(1 0 0) BaI₄ surface (#2), 23.0 Å slab; hybrid DFT (HSE06); electron affinity (EA): 4.24 eV
(0 1 0) K₂CdO₂ surface (#60), 9.2 Å slab; DFT (PBEsol); electron affinity (EA): 2.20 eV
(1 1 0) MgHN surface (#40), 7.0 Å slab; WC; electron affinity (EA): 2.49 eV
arsenic dioxide, Br_O defect (site 1 of 3) in a sheet, 1 out of 16; DFT (LDA) (remark: doubtful); electron affinity (EA): 6.04 eV
(1 1 0) LaOH surface (#216), 6.0 Å slab; HSE12s; electron affinity (EA): 0.89 eV
Ga4AlPSb4 (Imm2), (100) surface, 4.2 Å film; DFT (r2SCAN); electron affinity (EA): 4.19 eV
(112̄0) GaB₂P₂Sb surface (#156), 3.6 Å slab; DFT (PBEsol); electron affinity (EA): 4.10 eV
(1 0 0) Al₃PAs₂ surface (#5), 11.9 Å slab; DFT (LDA); electron affinity (EA): 4.60 eV
CrClBr₂ (#12), free-standing 2D crystal, 1 ML; HLE17; electron affinity (EA): 7.03 eV
(1 0 0) BaPb₂F₅I surface (#129), 9.0 Å slab; DFT (r2SCAN); electron affinity (EA): 3.23 eV
(0 0 1) KHgS surface (#12), 21.3 Å slab; DFT (r2SCAN); electron affinity (EA): 1.87 eV
(112̄0) SrBeSbH surface (#156), 8.4 Å slab; HISS+SOC; electron affinity (EA): 2.82 eV
(0 1 0) SrMg₂O₃ surface (#71), 6.2 Å slab; r²SCAN+D3(BJ)-ATM; electron affinity (EA): 1.48 eV
(1 0 0) PbSn₂Te₃ surface (#71), 9.0 Å slab; N12; electron affinity (EA): 3.55 eV
Ir2S3 (Pbcn), (010) surface, 12.0 Å film; vdW-DF2; electron affinity (EA): 5.25 eV
GaAlSe₃, free-standing 2D crystal; DFT (LDA); electron affinity (EA): 4.35 eV
(0 1 0) Ti₂N₂O surface (#36), 6.0 Å slab; N12-SX; electron affinity (EA): 2.14 eV
(1 0 0) Cs₂PdTe₂ surface (#71), 4.1 Å slab; hybrid DFT (HSE06); electron affinity (EA): 2.70 eV
(112̄0) KGeVCl₆ surface (#149), 9.8 Å slab; DFT (r2SCAN); electron affinity (EA): 5.69 eV
(112̄0) CdZn₂S₂Te surface (#156), 8.1 Å slab; HISS; electron affinity (EA): 3.50 eV
Ge₃As₂P (#12), free-standing 2D crystal, 1 ML; HSE12s; electron affinity (EA): 3.61 eV
(1 0 0) Cs₂SnCl₂At₂ surface (#139), 8.3 Å slab; TM; electron affinity (EA): 2.75 eV
(112̄0) CaCuSb surface (#194), 6.6 Å slab; DFT (r2SCAN); electron affinity (EA): 3.57 eV
(112̄0) InGa₄P₅ surface (#160), 3.9 Å slab; HISS; electron affinity (EA): 3.48 eV